Simulation summary

DFT-LDA predicts that a 2D sheet of Se2Ti3 (I4/mmm) (1 monolayer) has a density of states within about 0.2 eV of the Fermi energy of 0.476 states/eV per atom.

DFT-LDA gives AsCaHMn (P4/nmm) a density of states within about 0.2 eV of the Fermi energy of 0.401 states/eV per atom, a spin polarization near the Fermi level of -24.19 % and a largest local spin magnetic moment μ_spin of 2.001 μB.

DFT (PBEsol) gives Cu2MnZn6 (C2/m) (remark: not the ground state) a density of states within about 0.2 eV of the Fermi energy of 0.427 states/eV per atom, a spin polarization near the Fermi level of -34.31 %, a Voigt–Reuss–Hill shear modulus of 33.77 GPa, a Young's modulus (Voigt–Reuss–Hill average) of 92.28 GPa, a largest local spin magnetic moment μ_spin of 3.149 μB and a ν_H of 0.366.

MVS gives the (110) facet of Au2MgSn (Fm-3m) (9.5 Å thick film) a density of states within about 0.2 eV of the Fermi energy of 0.330 states/eV per atom.

r2SCAN meta-GGA predicts that the (110) facet of CuFeHf2 (Fm-3m) (6.7 Å thick film) has a density of states within about 0.2 eV of the Fermi energy of 0.655 states/eV per atom, a spin polarization near the Fermi level of -12.25 % and a largest local spin magnetic moment μ_spin of 1.823 μB.

r2SCAN meta-GGA gives the (100) facet of BaIn3Pt (P4/nmm) (7.2 Å thick film) a density of states within about 0.2 eV of the Fermi energy of 0.663 states/eV per atom.

TM gives PdTa5 (P4/mmm) a density of states within about 0.2 eV of the Fermi energy of 0.981 states/eV per atom.

DFT-LDA predicts that the (100) facet of GeSbTa (P4/nmm) (7.4 Å thick film) has a density of states within about 0.2 eV of the Fermi energy of 0.802 states/eV per atom.

rev-vdW-DF2 gives TaNbCN (P3m1) a density of states within about 0.2 eV of the Fermi energy of 0.510 states/eV per atom and a Fermi-surface average of v_F of 3.791 10⁵ m/s.

HSE06 hybrid DFT gives GaOSc3 (Cmcm) a density of states within about 0.2 eV of the Fermi energy of 0.504 states/eV per atom.

HSE12s+SOC gives the (110) facet of GaInIr2 (P4/mmm) (10.5 Å thick film) a density of states within about 0.2 eV of the Fermi energy of 0.412 states/eV per atom.

DFT (PBEsol) predicts that the (100) facet of Ag4Ti (I4/m) (9.6 Å thick film) has a density of states within about 0.2 eV of the Fermi energy of 0.760 states/eV per atom.

DFT (PBEsol) gives the (100) facet of HfSbY (P4/nmm) (8.5 Å thick film) a density of states within about 0.2 eV of the Fermi energy of 1.199 states/eV per atom.

r2SCAN+SOC gives the (11-20) facet of Mo4Nb2W3 (P-3m1) (4.5 Å thick film) a density of states within about 0.2 eV of the Fermi energy of 0.858 states/eV per atom.

DFT-LDA predicts that In2PSb (P21/m) has a density of states within about 0.2 eV of the Fermi energy of 0.393 states/eV per atom.

HSE12 gives the (101) facet of AgMgSc4 (P4/mmm) (12.6 Å thick film) a density of states within about 0.2 eV of the Fermi energy of 0.792 states/eV per atom.

r2SCAN meta-GGA gives the (001) facet of NaPoSe2 (I4_1/amd) (11.9 Å thick film) a density of states within about 0.2 eV of the Fermi energy of 0.226 states/eV per atom.

HSE06 hybrid DFT gives CoIrNiRh (R3m) a density of states within about 0.2 eV of the Fermi energy of 0.480 states/eV per atom, a spin polarization near the Fermi level of -17.98 % and a largest local spin magnetic moment μ_spin of 2.269 μB.

DFT (PBEsol) predicts that the (11-20) surface of CoPtNi2Si5 (P3m1) (5.6 Å film) has a density of states within about 0.2 eV of the Fermi energy of 0.425 states/eV per atom.

r2SCAN meta-GGA predicts that a (111) film of Ir6Al2B (about 9 Å thick (on the ordered crystal's own axes), with Cd for the outermost Al) has a density of states within about 0.2 eV of the Fermi energy of 0.763 states/eV per atom.

DFT (PBEsol) gives the (110) surface of V8Al (I4/mmm) (18.9 Å film) a density of states within about 0.2 eV of the Fermi energy of 1.477 states/eV per atom.

r2SCAN+rVV10 predicts that the (11-20) facet of NiSiTa (R-3m) (5.8 Å thick film) has a density of states within about 0.2 eV of the Fermi energy of 0.686 states/eV per atom.

WC gives GaPd2Sr2 (C2/c) a density of states within about 0.2 eV of the Fermi energy of 0.365 states/eV per atom.

DFT-LDA predicts that RuNi4Al5 (P4/mmm) has a density of states within about 0.2 eV of the Fermi energy of 0.460 states/eV per atom.

optB88-vdW gives the (110) surface of MgZrPd2 (P4/mmm) (4.5 Å film) a density of states within about 0.2 eV of the Fermi energy of 0.594 states/eV per atom.

r2SCAN meta-GGA predicts that the (100) surface of Y8ZnAl2 (C2/m) (8.8 Å film) has a density of states within about 0.2 eV of the Fermi energy of 0.981 states/eV per atom.

HSE06 hybrid DFT gives the (010) facet of P6Sc5Zr (C2/m) (11.1 Å thick film) a density of states within about 0.2 eV of the Fermi energy of 0.186 states/eV per atom.

DFT (PBEsol) gives the (100) facet of AgLaMgSi2 (I-4m2) (8.5 Å thick film) a density of states within about 0.2 eV of the Fermi energy of 0.601 states/eV per atom.

DFT-LDA predicts that the (110) facet of SeTeU (Pnma) (5.5 Å thick film) has a density of states within about 0.2 eV of the Fermi energy of 2.113 states/eV per atom, a spin polarization near the Fermi level of 81.81 % and a largest local spin magnetic moment μ_spin of 1.997 μB.

DFT (PBEsol) gives the (11-20) facet of AsSc2Te (R-3m) (13.8 Å thick film) a density of states within about 0.2 eV of the Fermi energy of 0.517 states/eV per atom.

r2SCAN+rVV10+SOC gives the (100) facet of HfNiSi3 (Cmmm) (7.7 Å thick film) a density of states within about 0.2 eV of the Fermi energy of 0.355 states/eV per atom.

MS-B86bl gives the (100) facet of InPd2Y2 (P4/mbm) (7.7 Å thick film) (remark: doubtful) a density of states within about 0.2 eV of the Fermi energy of 0.633 states/eV per atom.